DFT results

Task: estimate the r2SCAN on r2SCAN+rVV10 geometries result for a cubic GaN (110) slab model (rock salt, Fm-3m, 5 cation layers, no substrate) (bare) (remark: not checked against measurements).
Answer: energy of the crystal that it was cut from relative to the bulk wurtzite (P63mc) phase 929.5 meV per cation

Task: estimate the LAK + Boltzmann transport with a constant mean free path result for La2TeI2 (R-3m) (r2SCAN structure) (remark: the same calculation in r2SCAN missed its lab check; without dispersion, so weakly bound layers or chains may lie too far apart; the mean Hall coefficient's sign depends on the scattering that is assumed; so anisotropic that a polycrystal's value can lie far from the mean; numerically unsure, as it hardly conducts in one direction).
Answer: ordinary weak-field Hall coefficient at 295 K (negative if electron-like) (field along a) -20.7 ×10⁻¹⁰ m³/C, ordinary weak-field Hall coefficient at 295 K (negative if electron-like) (field along c) -8.71 ×10⁻¹⁰ m³/C and ordinary weak-field Hall coefficient at 295 K (negative if electron-like) (averaged over directions) -16.7 ×10⁻¹⁰ m³/C